First-principles data

Crystal & Symmetry & Method & Volume [Å³ per atom] \\
\hline
B1 Ge2 Ni11 Te3 & Amm2 & r²SCAN & 15.1 \\